formula	symmetry	system	functional	remark	vertical PL energy, valence band hole captured by the defect at q = -1 [eV]	vertical absorption energy for exciting a valence band electron to the defect at charge 0 [eV]
monoclinic HfO₂	#14	P(Hf) defect, total spin moment of 1 μB in the 0 charge state and 0 μB in the -1 charge state	HSE06	one charge is never the lowest (negative U); the host also self-traps holes; such energies were too low in their lab check	1.42	4.03